Calculated properties

Task: estimate the r²SCAN result for HgPd23Sb12Te12 [R3].
Answer: volumetric mass density 9.06 g/cm^3, decomposition energy (negative if stable) 28 meV atom⁻¹, cohesive energy per atom 3.55 eV atom⁻¹ and DOS at the Fermi level 0.42 per eV per atom